At the LDA+SOC level, tetragonal ScZrP2(110) surface (No. 123) (10.5 Å thick film) shows an average DOS within approximately ±0.2 eV of the Fermi level of 0.295 states/eV per atom.
At the PBEsol level, tetragonal Au2Cu2Sn(100) surface (No. 127) (6.9 Å thick film) (remark: doubtful) shows an average DOS within approximately ±0.2 eV of the Fermi level of 0.385 states/eV per atom.